Simulation summary

When NiSnTe3 (Pnma) is calculated with r2SCAN+rVV10, the density is 7.13 g/cm³, the energy above competing phases is 82 meV/atom, the cohesive energy is 3.36 eV/atom and the states at Fermi level is 0.50 per eV per atom. When C3Nb3Pd4 (P4/nmm, No. 129) is calculated with r2SCAN, the density is 9.42 g/cm³, the energy above competing phases is 94 meV/atom, the cohesive energy is 6.22 eV/atom and the states at Fermi level is 0.45 per eV per atom. We ran r2SCAN on C3MnVY2 (C2/m, No. 12) and found that its density is 5.45 g/cm³, its cohesive energy is 6.00 eV/atom and its states at Fermi level is 0.378 per eV per atom. When GeSb2Se7 (P-1, No. 2) is calculated with r2SCAN+rVV10, the density is 4.83 g/cm³, the energy above competing phases is 45 meV/atom and the cohesive energy is 3.05 eV/atom. When NbO4W (P2/c, No. 13) is calculated with r2SCAN+U, the density is 7.96 g/cm³ and the energy above competing phases is 38 meV/atom. We ran r2SCAN on BaGa5Ti3 (Pmm2, No. 25) and found that its density is 5.79 g/cm³, its energy above competing phases is 63 meV/atom, its cohesive energy is 3.85 eV/atom and its states at Fermi level is 0.54 per eV per atom. When Cu5GaO3S (P-1, No. 2) is calculated with r2SCAN+rVV10, the density is 6.15 g/cm³, the energy above competing phases is 73 meV/atom and the cohesive energy is 4.32 eV/atom. When O2Sc2Sr (Cmmm, No. 65) is calculated with r2SCAN, the density is 3.42 g/cm³, the energy above competing phases is 63 meV/atom, the cohesive energy is 5.62 eV/atom and the states at Fermi level is 0.39 per eV per atom. We ran r2SCAN+U on Al2RuVO6 (R32) and found that its density is 5.32 g/cm³ and its energy above competing phases is 93 meV/atom. When Cs3IS (Pnma, No. 62) is calculated with r2SCAN, the density is 3.69 g/cm³, the energy above competing phases is 14 meV/atom and the cohesive energy is 2.69 eV/atom. When KLi3ThO4 (Pnma) is calculated with r2SCAN, the density is 4.79 g/cm³ and the cohesive energy is 5.07 eV/atom. Measurements on Nb3Ge (Pm-3n) find a density of 8.47 g/cm³ (β-W type, X-ray density). We ran r2SCAN on A15 niobium-germanium (Pm-3n, No. 223) and found that its density is 8.56 g/cm³, its cohesive energy is 6.13 eV/atom and its states at Fermi level is 1.34 per eV per atom. When Os3Ti (R-3m, No. 166) is calculated with r2SCAN, the density is 17.68 g/cm³, the energy above competing phases is 464 meV/atom, the cohesive energy is 7.20 eV/atom and the states at Fermi level is 1.26 per eV per atom. When InN3W (I-42d, No. 122) is calculated with r2SCAN, the density is 6.77 g/cm³, the energy above competing phases is 202 meV/atom and the cohesive energy is 5.07 eV/atom. We ran r2SCAN on Mg2WFe (Cmcm) and found that its density is 6.95 g/cm³, its energy above competing phases is 336 meV/atom, its cohesive energy is 3.68 eV/atom and its states at Fermi level is 0.50 per eV per atom. We ran r2SCAN+rVV10 on As2Cu3 (Ibam, No. 72) and found that its density is 7.64 g/cm³, its energy above competing phases is 49 meV/atom, its cohesive energy is 3.65 eV/atom and its states at Fermi level is 0.43 per eV per atom. We ran r2SCAN+rVV10 on BiCo2Ir (P-3, No. 147) and found that its density is 13.26 g/cm³, its energy above competing phases is 151 meV/atom, its cohesive energy is 4.90 eV/atom and its states at Fermi level is 0.64 per eV per atom. We ran r2SCAN on AlN5Ti3 (Cm, No. 8) and found that its density is 4.19 g/cm³, its energy above competing phases is 133 meV/atom and its cohesive energy is 6.18 eV/atom. We ran r2SCAN on Al2BeO7Y2 (P-421m, No. 113) and found that its density is 4.25 g/cm³, its energy above competing phases is 92 meV/atom and its cohesive energy is 6.70 eV/atom. We ran r2SCAN on CCuGe (C2, No. 5) and found that its density is 5.58 g/cm³, its energy above competing phases is 90 meV/atom, its cohesive energy is 5.04 eV/atom and its states at Fermi level is 0.18 per eV per atom. We ran r2SCAN+rVV10 on YTaF8 (Pc) and found that its density is 5.63 g/cm³, its energy above competing phases is 6 meV/atom and its cohesive energy is 5.88 eV/atom. We ran r2SCAN on Fe3In5O12 (P-6m2, No. 187) and found that its density is 6.36 g/cm³, its energy above competing phases is 50 meV/atom and its cohesive energy is 4.74 eV/atom. Measurements on AsLiMn (P4/nmm) find a density of 4.02 g/cm³ (LiMnP type, measured density). We ran r2SCAN on AsLiMn (P4/nmm, No. 129) and found that its density is 4.17 g/cm³, its energy above competing phases is -63 meV/atom and its cohesive energy is 3.27 eV/atom. We ran r2SCAN on Cs2AgSb (Cmcm) and found that its density is 4.84 g/cm³, its energy above competing phases is -22 meV/atom and its cohesive energy is 2.20 eV/atom.